Computed values

the reaction cyclo[CH2CH2CH2CH2CH2]* → cyclo[CH2CH2CH2CH2CH]* + H* on Rh(211) | optB88-vdW//rev-vdW-DF2 (remark: the same calculation in rev-vdW-DF2 missed its lab check) | energy barrier for the surface reaction from the adsorbed initial state 0.47 eV | apparent activation barrier, referenced to the gas-phase reactant -0.31 eV
MoF6* → MoF5* + F* on Si-terminated tetragonal MoSi2(112) with 9.7 F/nm² preadsorbed, 1.24 nm² surface supercell | rev-vdW-DF2 (remark: this method missed its lab check on clean surfaces' barriers; the surface itself rearranges; the layer rearranges into a higher form than its reference, and a lower one may exist; an adsorbed state may be short-lived; the barrier may be too high, as the path starts above the reactants' lowest state; may include a further rebuilding of the surface) | energy barrier for the surface reaction from the adsorbed initial state 0.36 eV
H-transfer step from adsorbed CH2CHCHCH2 to the Ru(0001) surface, CH2CHCHCH2* → CH2CHCHCH* + H* | r²SCAN+rVV10//rev-vdW-DF2 (remark: the same calculation in rev-vdW-DF2 missed its lab check) | energy barrier for the surface reaction from the adsorbed initial state 0.34 eV | apparent activation barrier, referenced to the gas-phase reactant -2.56 eV
the reaction CH3O* → HCHO* + H* on Ir(211) | rev-vdW-DF2 (remark: this method missed its lab check) | energy barrier for the surface reaction from the adsorbed initial state 0.43 eV
H-transfer step from adsorbed CH3N to the Mo(110) surface, CH3N* → CH2N* + H* | rev-vdW-DF2 (remark: this method missed its lab check) | energy barrier for the surface reaction from the adsorbed initial state 0.48 eV
the reaction Ti(N(CH3)2)2(NH2)Cl2* → Ti(N(CH3)2)2(HCl)(NH)Cl* on N/Ti-terminated TiN(100) | RPBE//rev-vdW-DF2 (remark: only an estimate, as no saddle converged) | energy barrier for the surface reaction from the adsorbed initial state 1.43 eV
Al(CH3)BrCl(a) → Al(CH3)Cl(a) + Br(a) on the Al-terminated (110) face of Al3Ti | optB88-vdW//rev-vdW-DF2 (remark: the same calculation in rev-vdW-DF2 missed its lab check; the top lies below the separated reactants or products) | energy barrier for the surface reaction from the adsorbed initial state 0.13 eV | apparent activation barrier, referenced to the gas-phase reactant -1.67 eV
dissociation of adsorbed MoO(NH3)Cl4 into adsorbed MoO(NH3)Cl3 and Cl on Mo/N-terminated β-Mo2N(001) | r²SCAN+rVV10//rev-vdW-DF2 (remark: the same calculation in rev-vdW-DF2 missed its lab check) | energy barrier for the surface reaction from the adsorbed initial state 0.37 eV
dissociation of adsorbed CHNH2 into adsorbed CHNH and an adsorbed H atom on Si-terminated MnP-type RhSi(011) (axes b < a < c) | rev-vdW-DF2 (remark: this method missed its lab check; the barrier may be too low, as DFT didn't follow the whole path) | energy barrier for the surface reaction from the adsorbed initial state 0.76 eV
C2H2* → CHC* + H* on Al/Sc-terminated Al3Sc(111) | RPBE//rev-vdW-DF2 | energy barrier for the surface reaction from the adsorbed initial state 1.52 eV | apparent activation barrier, referenced to the gas-phase reactant -0.19 eV
SiF3CH3* → SiF2CH3* + F* step on the Si-terminated PtSi(011) slab (axes b < a < c) | RPBE//rev-vdW-DF2 (remark: the reactant is unbound in this method, so this means little) | energy barrier for the surface reaction from the adsorbed initial state 1.17 eV
the reaction CH3O* → CH3* + O* on Ni/Si-terminated NiSi(010) (axes b < a < c) | optB88-vdW//rev-vdW-DF2 (remark: the same calculation in rev-vdW-DF2 missed its lab check) | energy barrier for the surface reaction from the adsorbed initial state 1.31 eV